crystal; space group; system; method; E_surf [J m⁻²]
Nb7Mo2; Immm; (110) surface; r2SCAN; 2.39